Simulation summary

lanthanum indium telluride La5InTe4 (I4/m, tetragonal), substitutional S on the Te site (STe), 1 in 16; LDA (remark: doubtful: it includes the strain energy of another functional's geometry); substitution energy: -0.99 eV
RhSbS3, Ni substituting for Rh in a sheet, 1 in 8; HISS (remark: doubtful); ionization potential: 5.96 eV
Ba2Cu4AsSb3 (C222, orthorhombic); LDA; density of states within about 0.4 eV of the Fermi level: 0.343 states/eV per atom
Cr2MnPd9 intermetallic (P4/mmm, tetragonal), substitutional Cu on the Pd site (CuPd) (site 3 of 4), 1 in 36; r2SCAN; density of states within about 0.4 eV of the Fermi level: 1.112 states/eV per atom; spin polarisation near the Fermi level: 32.26 %; largest spin moment on one atom: 4.310 μB
In2S3 (Cc); HSE03; median energy of the optical transitions: 6.360 eV
La3GeS2(11-20) surface (P-3m1, trigonal), 4.2 Å film; HSE06; calculated band gap: 0.00 eV
ScPO3 (R3m); HSE06; volume: 14.3 Å³ per atom
strontium manganese nitride Sr3MnN3 (P6_3/m, hexagonal), substitutional S on the N site (SN), 1 in 12; WC; density of states within about 0.4 eV of the Fermi level: 0.485 states/eV per atom; spin polarisation near the Fermi level: 48.88 %; net spin moment of the cell: 6.418 μB; largest spin moment on one atom: 1.837 μB
15R-SiC, substitutional W on the Si site (WSi) (site 4 of 5), 1 in 35; PBEsol; net spin moment of the cell: 2 μB; largest spin moment on one atom: 0.767 μB
Ru5NiIr5Co intermetallic (Imm2, orthorhombic); r2SCAN; formation energy: 0.03 eV per atom
potassium zinc antimonide KZnSb (P-6m2, hexagonal), (11-20) slab, 6.7 Å film; r2SCAN; ionization potential: 3.87 eV
HfTiFeIr intermetallic (F-43m, cubic), (110) slab, 8.8 Å film; PBEsol; surface energy: 2.15 J/m²
CaPtIn5 intermetallic (P4/mmm, tetragonal), substitutional Zn on the Pt site (ZnPt), 1 in 4; r2SCAN+rVV10; substitution energy: 2.06 eV
SnSi4C2Ge3(100) surface (Imm2, orthorhombic), 7.0 Å film; LDA; electron affinity: 4.72 eV
Heusler Co2FeSi; N12 (remark: doubtful); spin polarisation near the Fermi level: -68.42 %
zirconium palladium indium antimonide Zr2Pd2InSb (I-42d, tetragonal), substitutional Co on the Pd site (CoPd), 1 in 8; HSE06 (remark: doubtful: the k-mesh, or the interpolation on it, may be too coarse); calculated widest gap near the Fermi level: 0.667 eV
niobium copper carbide Nb2CuC (P6_3/mmc, hexagonal), neutral Cu vacancy (VCu), 32-atom cell, from the pure elements; PET-MAD-S 1.6 (machine-learned potential); formation energy: 1.26 eV
niobium boride NbB2 (P6_3/mmc, hexagonal); r2SCAN; volume: 9.9 Å³ per atom
BaAg2SiSe2Te2 (C2, monoclinic), neutral Ba vacancy (VBa), 32-atom cell, from the pure elements; optB88-vdW (remark: doubtful: it includes the strain energy of another functional's geometry); formation energy: 5.24 eV
Au2CuSn4 intermetallic (C2/m, monoclinic); r2SCAN; shortest distance between two atoms: 2.680 Å
CoNi5 (P4/mmm); HSE12; calculated band gap: 0.00 eV
Ti2CSb (R-3m, rhombohedral); r2SCAN; density of states within about 0.2 eV of the Fermi level: 0.817 states/eV per atom; mean Fermi velocity: 3.930 10⁵ m/s
CoCu5 intermetallic (Pm, monoclinic); LDA; net magnetic moment: 0.22 μB per atom
Na3Sr3Sb2Bi(10-10) surface (P-62m, hexagonal), 14.2 Å film; PBEsol; ionization potential: 2.84 eV